Computed values

At the optB88-vdW//rev-vdW-DF2 level, the reaction Ru(cymene)(tmm)* → Ru(CH2C(CH)CH2)(cymene)* + H* on Ru(0001) precovered with 5.0 H per nm² (1.59 nm² cell, cymene: p-cymene, tmm: trimethylenemethane) (remark: the same calculation in rev-vdW-DF2 missed its lab check on clean surfaces' barriers; the search may have missed a lower arrangement of the layer; any barrier to entering the layer is left out) shows a transition-state energy relative to the gas-phase reactant of -1.00 eV.